Computed values

According to HSE06//r2SCAN+rVV10, the (10-10) face of β-Si3N4, initially adsorbate-free, following HCl uptake of 2.3 molecules/nm² (periodic surface cell, 1.32 nm² in area) (remark: a rebuilt layer, which a real surface needn't reach) has a valence band edge of the top half of the slab, referenced to the vacuum level of -6.26 eV and a conduction band minimum of the slab's upper half relative to vacuum of -2.38 eV. According to DFT (r2SCAN), the V_Ru–N complex in Al3Ru2 in I4/mmm (N coordination: 5 Al, incl. E_f(V_Ru) vs. elemental Ru, N source: N2 gas) (remark: not checked against measurements) has an E_sol (no ZPE) of 1.94 eV and a solution energy E_sol including zero-point energy of 1.96 eV. According to r2SCAN on r2SCAN+rVV10 geometries, a Hf atom (bonded to 4 N, and to 2 O of the surface) of intact adsorbed Hf(NMe2)4 on hydroxylated monoclinic HfO2(-111) surface (2.3 terminal OH/nm², 2.3 bridging OH/nm²) (adsorbed at an areal density of 0.76/nm²) (remark: at best metastable, as a reacted form is lower) has a Hf Bader charge (ground state) of 2.47 e, a Q_Bader of Hf (final state, incl. core-hole charge) of 2.47 e and an extra electrons in the adsorbate's Bader volumes with the core hole relative to the ground state (overestimate of charge transfer) of 0.29. At the DFT (r2SCAN) level, AlNi in Pm-3m ([111] tensile test at a constant confining pressure of 8 GPa, other stresses relaxed, stress and strain measured from the hydrostatically compressed state) shows a true stress σ at a tensile strain of 1% of 3.50 GPa, a true stress σ at a tensile strain of 2.5% of 8.20 GPa, a true stress σ at a tensile strain of 5% of 14.9 GPa, a true stress σ at a tensile strain of 7.5% of 20.0 GPa, a true stress σ at a tensile strain of 10% of 23.9 GPa and a true stress σ at a tensile strain of 12.5% of 26.7 GPa. According to DFT-PBEsol, Nb7As4 in C2/m (r²SCAN geometry, b < c < a setting) has a ⟨vF⟩ of 2.83 ×10⁵ m/s. At the r2SCAN + defect scattering theory level, antimony incorporated on the silicon sublattice (Sb_{Si}) in CoSi in P2_13 (remark: not checked against measurements; only the initial slope, as a whole at.% may add far less; may not be converged with the cell's size) shows a dilute-limit defect resistivity per at.% of 71.8 μΩ cm per at.%. At the ωB97M-V/C-PCM//B3LYP-D4 level, the solution-phase reaction H2O + GeH2(OH)(GeH3) → H2 + GeH(OH)2(GeH3) (solvent: water) (1 M undissociated species in pure water, implicit solvent only) (remark: checked against only a few measurements) shows a free-energy change ΔG from reactants to products at 25 °C of -23.1 kJ mol⁻¹. At the PW6B95-D3(BJ)//ωB97X-D3(BJ) level, the gas-phase reaction Si(CH3)2(N(CH3)2)2 + C6H5OH → Si(CH3)2(OC6H5)(N(CH3)2) + HN(CH3)2 (second reactant: a molecular model of a phenolic hydroxyl; surface modeled: an oxidised carbon mask, or a resist) (remark: not checked against measurements) shows a heat of reaction ΔH at 298 K of -51.2 kJ mol⁻¹. According to optB88-vdW//rev-vdW-DF2, CHCOH on the (211) surface of rhodium (remark: the same calculation in rev-vdW-DF2 missed its lab check) has an adsorption energy ΔE_ads (exothermic negative) of -3.66 eV and a formation energy w.r.t. CH4(g) + H2O(g) + H2(g) of 1.77 eV. At the LAK level, Pb3Zr5Te in P6_3/mcm (r2SCAN-relaxed structure) shows a G/A (ballistic) across (0001) of 0.207 ×10¹⁵ S/m², a G/A (ballistic) across (10-10) of 0.143 ×10¹⁵ S/m², a G/A (ballistic) across (11-20) of 0.144 ×10¹⁵ S/m² and a G/A (ballistic) across (10-11) of 0.188 ×10¹⁵ S/m². According to PBEsol on HSE06 geometries, the fluorine-carbon pair (F_{i}–C_{Si}) in c-Si (charge 0, spin 1/2, about Cs symmetry, nucleus: Si with 4 Si at 2.33 to 2.36 Å, 3.47 Å from the atom with the most spin, mean of 2 alike) (remark: this charge is never the stable one; probably depends on the cell's size) has a site spin magnetisation (Voronoi-cell integration) of 0.012 electrons. According to RPBE//rev-vdW-DF2, OH-covered Si-terminated NiSi2(111) (slab area 1.15 × 10⁻¹⁴ cm² per cell) (remark: not checked against measurements; the surface itself rearranges; may be far too high, as forms that rebuild the surface were set aside) has an average formation energy per adsorbate with respect to H2O and H2 gases, 13.0 adsorbates/nm² of -0.57 eV and an average formation energy per adsorbate with respect to H2O and H2 gases, 15.6 adsorbates/nm² of -0.44 eV.